Computed values

Q: What does r²SCAN give for a sulfur divacancy (V_S–V_S) in sphalerite (zinc sulfide) (net charge -2 e) (remark: such values missed their lab check, which had only other elements)?
A: The initial-state S 2p core-level shift ΔEB with respect to the perfect crystal for the atom at 3.4 Å from the defect centre is -0.90 eV, the ΔEB(Zn 2p) relative to the perfect crystal (initial state, mean of 2 atoms 3.6 Å from the defect centre) is -0.65 eV, the initial-state Zn 2p core-level shift ΔEB with respect to the perfect crystal for the atom at 4.0 Å from the defect centre is -0.77 eV, the ΔEB(S 2p) relative to the perfect crystal (initial state, mean of 2 atoms 4.1 Å from the defect centre) is -0.71 eV, the initial-state S 2p core-level shift ΔEB with respect to the perfect crystal for the atom at 4.2 Å from the defect centre is -0.69 eV and the mean S 2p BE shift vs. defect-free bulk in the initial-state approximation (2 atoms 4.9 Å from the defect centre, lower-valued of 2 groups at this distance) is -0.99 eV.